BaPbBi4NiTiSi12O36 (P3) was studied in G0W0 with spin-orbit coupling, where its calculated band gap equals 3.4 eV.